Calculated properties

pristine Pd(111), surface Pd atom (bonded to 9 Pd, and to O of the adsorbate; 0.1 Å above the adsorbate-free surface's top heavy atom) beside intact adsorbed HCOOH, coverage = 0.95/nm2
functional: r²SCAN ΔSCF on r²SCAN+rVV10 geometries
Pd 3d5/2 core-level binding energy (CLBE, Fermi-level reference, aligned to one measured peak): 335.05 eV
Pd 3d5/2 chemical shift referenced to the substrate's own Pd 3d5/2 line: -0.03 eV
Pd 3d5/2 BE shift from the substrate line (initial-state part only): -0.03 eV
final-state relaxation term in BE(Pd 3d5/2) − BE(substrate Pd 3d5/2): 0.00 eV

rutile germanium dioxide (space group P4_2/mnm), Au on the Ge site (AuGe), charge 0, spin 1/2, about C2h symmetry, nucleus: Au with 6 O at 1.96 to 2.10 Å, part of the defect and with the most spin
functional: HSE06
remark: transition-metal guests' couplings missed their lab check; the orbital term is left out, and may be large
smallest-magnitude principal value of the ¹⁹⁷Au hyperfine tensor: -80.0 MHz
¹⁹⁷Au principal hyperfine coupling constant of intermediate magnitude: -128 MHz
largest-magnitude ¹⁹⁷Au hyperfine A-tensor eigenvalue: -152 MHz
core-polarization term of ¹⁹⁷Au A_iso: -83.0 MHz

inward diffusion of H at the Al/Ru-terminated RuAl(110) surface, 1.3 H atoms/nm², from its most stable site on the surface to that up to 2.15 Å deep, no tunneling
functional: rev-vdW-DF2 + harmonic transition-state theory
remark: not checked against measurements
log₁₀(k/s⁻¹) at 200 °C: 1.7
log₁₀(k/s⁻¹) at 300 °C: 3.7
log₁₀(k/s⁻¹) at 400 °C: 5.2

tetragonal zirconium silicate (space group I4_1/amd), P on the Si site (PSi), charge -2, spin 1/2, about C1 symmetry, nucleus: Zr with 8 O at 2.10 to 2.34 Å, 3.1 Å from the atom with the most spin
functional: HSE06
remark: this charge is never the stable one; the isotropic part lacks core polarization
b(⁹¹Zr) (axial hf coupling, A∥ = a + 2b): -1.24 MHz

amorphous In2O3, In atom (bonded to 5 O and 1 H; to 6 O without the defect; 2.08 Å from the defect) at an O vacancy holding one H (charge +1; as H on metal; the missing O was bonded to 4 In; nearest metals In at 2.1 Å, In at 2.1 Å, In at 2.4 Å, In at 2.5 Å and In at 3.5 Å)
functional: LAK on r²SCAN geometries
remark: such values missed their lab check, which had only other elements; a learned potential made the glass; the sign means little, as η is near 1
¹¹⁵In C_Q: -154 MHz

trigonal ditantalum nitride (space group P-31m), He at a vacancy trap on the N sublattice, energetically most favorable N site, He adjacent to 3 Ta
functional: r2SCAN
energy quantum of the softest of the three localised helium vibrations with the host held fixed: 43 meV
ħω_2 of He in the frozen host (ω_1 ≤ ω_2 ≤ ω_3): 84 meV
ħω_max of the three He modes (fixed host): 84 meV

aluminum arsenide, Re on the Al site (ReAl), chemical potentials referenced to the elemental phases
functional: HSE06
remark: a hybrid suits this metal reservoir poorly; not checked against measurements
formation energy with the Fermi level at midgap: 3.93 eV
stable charge state q at midgap E_F: 0.00 e
formation energy in the +2 charge state with the Fermi level at the valence band maximum: 2.98 eV
formation energy in the +1 charge state with the Fermi level at the valence band maximum: 3.19 eV
formation energy in the 0 charge state with the Fermi level at the valence band maximum: 3.93 eV
formation energy in the -1 charge state with the Fermi level at the valence band maximum: 5.91 eV

Si0.5Ge0.5(100)-2×1 with 1 ML of Cl (one on every dimer atom), O atom (in Cl2MoO2; bonded to Mo, and to Si of the surface) of reacted MoO2Cl2 (turned into Cl3MoO2 (with Cl from the slab, on Si)), coverage = 0.82/nm2
functional: r²SCAN ΔSCF on r²SCAN+rVV10 geometries
remark: not checked against measurements; one random arrangement of the alloy; other products may be lower; less sure, as electrons probably drifted into a level that the hole pulls down
ΔBE(O 1s) vs. O bonded to Mo in MoO2Cl2(g): -1.65 eV
core-hole screening part of the O 1s CLS relative to O bonded to Mo in an isolated MoO2Cl2 molecule: -1.88 eV

perovskite-phase SrZrO3 with Hf occupying 6 of the Zr sites in 8 formula units, one quasi-random structure, cell and atomic positions fully optimized
functional: r²SCAN+rVV10
remark: not checked against measurements
relative energy ΔE referenced to 0.25 perovskite SrZrO3 and 0.75 perovskite SrHfO3: 1.3 meV per formula unit

Ga on the As sublattice near the interface of an In0.5Ga0.5As film pseudomorphic to InP(001), in the In0.5Ga0.5As, 9.6 Å away from interface 2, site bonded to 2 gallium and 2 indium atoms
functional: HISS
remark: one site in one model; the same calculation in HSE06 missed its lab check
effective correlation energy U_eff at charge state -1: 0.37 eV

the reaction WH2Cp2(g) + 4 CH3OH(g) → W(s) + 5 C2H4(g) + 4 HCHO(g)
functional: RPBE//rev-vdW-DF2
remark: this method missed its lab check, putting depositions too far uphill
electronic energy of reaction: 2.95 eV
reaction Gibbs energy at 200 °C with all gaseous species at partial pressures of 1 bar: -0.70 eV
reaction Gibbs energy at 300 °C with all gaseous species at partial pressures of 1 bar: -1.36 eV
reaction Gibbs energy at 400 °C with all gaseous species at partial pressures of 1 bar: -2.02 eV

zirconium diffusion along the Σ5 (210)[001] symmetric tilt grain boundary in fcc copper
functional: RPBE
remark: the same calculation in r2SCAN missed its lab check; may depend on the cell's width
migration barrier of the Zr_Cu–V_Cu complex in the [1-20] direction: 1.75 eV
energy barrier for Zr interstitial or interstitialcy migration along [001]: 1.30 eV

gaseous SiH(NHtBu)2, name: bis(tert-butylamido)hydridosilicon
functional: binary-encounter-Bethe (BEB) theory on G0W0 levels//ωB97X-D3(BJ)
remark: this method missed its lab check
maximum total electron ionization cross section σ_max: 32.8 Å²

interstitial hydrogen near the interface between amorphous La2O3 and the underlying amorphous SiO2, d = 4.0 Å from interface 1 into a-La2O3, bonding: 1 O (q = +2), 2 La (q = -1)
functional: HISS
remark: one site in one model; not converged with the cell's size; its depth differs with its charge; the same calculation in HSE06 missed its lab check
(+2/+1) charge transition level above the VBM of amorphous La2O3: 1.11 eV

cubic boron nitride (space group F-43m), struck B lattice atom, 51.4 eV PKA bonded to 4 N, 184-atom supercell, 0 K, recoil along [1 1 0.17], 28° from the direction to a bonded neighbor, impact parameter 0.3 Å relative to the B atom 2.5 Å ahead, single trajectory
functional: RPBE on r²SCAN geometries
remark: not checked against measurements
stored energy E_stored of the displacement damage after structural relaxation: 14.09 eV

the aqueous oxidation of the Si-H bond of SiH(SiH3)2-H (a cluster model of silicon) by HO2⁻, 4 further explicit waters, etchant at 1 mol/L, multistep oxidation
functional: DLPNO-CCSD(T)/CBS//B3LYP-D4 plus ωB97M-V/SMD solvation
remark: this method missed its lab check
complexation free energy at 25 °C (reactant complex minus separated reactants): 18.6 kJ/mol
G_rel of the 1st TS (forming Si–O bond, 25 °C, zero at separated reactants): 39.4 kJ/mol
G(adduct intermediate) − G(separated reactants) at 25 °C: 29.1 kJ/mol
Gibbs energy at 25 °C of the 2nd TS (forming bond H–O, breaking bonds Si–H and O–O) minus that of the separated reactants: 71.1 kJ/mol
Gibbs free energy of the product complex relative to the separated reactants at 25 °C: -420.6 kJ/mol